1. AlN (P6₃mc), ordered alloy formed by replacing 1 out of every 8 Al atoms with B, hexagonal wurtzite, P3m1-symmetric Al₇BN₈ cell with no net charge, shear deformation in the (101̄0)[1̄21̄0] system, otherwise stress-free: DFT (r2SCAN) volume change (at 12.6% shear strain) -0.1 %
2. PtAl₂ (Fm3̄m), cubic fluorite phase, [111] tensile loading, zero lateral and shear stresses: DFT (r2SCAN) volume change (at 15% tensile strain) 3.4 %
3. Cu (Fm3̄m), uniaxial tension along [100] superimposed on a constant hydrostatic pressure of 4 GPa, other stress components relaxed, stress and strain relative to the hydrostatic state: DFT (r2SCAN) (remark: past the first instability in r2SCAN) volume change (at 25% tensile strain) 11.1 %, volume change (at 27.5% tensile strain) 12.8 %, volume change (at 30% tensile strain) 14.5 %, volume change (at 32.5% tensile strain) 16.2 %, volume change (at 35% tensile strain) 18.1 %, volume change (at 37.5% tensile strain) 19.9 %
4. NbN (Fm3̄m), tensile loading in the [111] direction, uniaxial stress state: DFT (r2SCAN) (remark: in r2SCAN the structure is unstable, or nearly so, even before it's strained) volume change (at 1% tensile strain) 0.2 %, volume change (at 2.5% tensile strain) 0.5 %, volume change (at 5% tensile strain) 1.1 %, volume change (at 7.5% tensile strain) 1.6 %, volume change (at 10% tensile strain) 2.1 %, volume change (at 12.5% tensile strain) 2.4 %
5. Ru (P6₃/mmc), stretched equally in all directions within (0001), thickness unconstrained: DFT (r2SCAN) volume change (at 12% biaxial strain) 15.7 %, volume change (at 14% biaxial strain) 17.6 %, volume change (at 16% biaxial strain) 18.8 %
6. MgO (Fm3̄m), tensile loading in the [111] direction, uniaxial stress state: DFT (r2SCAN) (remark: past the first instability in r2SCAN) volume change (at 47.5% tensile strain) 58.9 %, volume change (at 50% tensile strain) 62.8 %
7. SiO₂ (P3₁21), α-quartz structure, uniaxial tension along [21̄1̄0], all other stress components relaxed: DFT (r2SCAN) volume change (at 1% tensile strain) 0.7 %, volume change (at 2.5% tensile strain) 1.8 %, volume change (at 5% tensile strain) 3.6 %, volume change (at 7.5% tensile strain) 5.2 %, volume change (at 10% tensile strain) 6.4 %, volume change (at 12.5% tensile strain) 7.5 %
8. Ta (Im3̄m), relaxed shear on the (112) plane in the [1̄1̄1] direction at a fixed hydrostatic pressure of −2 GPa, stress and strain measured from equilibrium at that pressure: DFT (r2SCAN) volume change (at 1.4% shear strain) 0.0 %, volume change (at 3.5% shear strain) 0.0 %, volume change (at 7% shear strain) 0.1 %, volume change (at 10.5% shear strain) 0.3 %, volume change (at 14% shear strain) 0.6 %
9. BAs (F4̄3m), tensile loading in the [100] direction, uniaxial stress state: DFT (r2SCAN) volume change (at 15% tensile strain) 11.7 %, volume change (at 17.5% tensile strain) 14.2 %, volume change (at 20% tensile strain) 16.8 %, volume change (at 22.5% tensile strain) 19.5 %, volume change (at 25% tensile strain) 22.4 %, volume change (at 27.5% tensile strain) 25.1 %
10. CoSi₂ (Fm3̄m), fluorite, under uniaxial compressive stress in the [111] direction: DFT (r2SCAN) volume change (at 0.8% compressive strain) -0.3 %, volume change (at 2% compressive strain) -0.9 %, volume change (at 4% compressive strain) -1.8 %, volume change (at 6% compressive strain) -2.8 %
11. GaN (P6₃mc), ordered alloy formed by replacing 1 out of every 6 Ga atoms with In, B4 parent lattice, cell formula Ga₅InN₆, cell symmetry P31m, total charge 0, tensile axis [0001], uniaxial stress conditions: DFT (r2SCAN) volume change (at 13.8% tensile strain) 10.4 %, volume change (at 15% tensile strain) 11.8 %
12. CdTe (F4̄3m), pure shear stress on the (111) plane in the [11̄0] direction: DFT (r2SCAN) volume change (at 1.4% shear strain) 0.0 %, volume change (at 3.5% shear strain) 0.0 %, volume change (at 7% shear strain) -0.2 %, volume change (at 10.5% shear strain) -0.4 %, volume change (at 14% shear strain) -0.7 %, volume change (at 17.5% shear strain) -1.2 %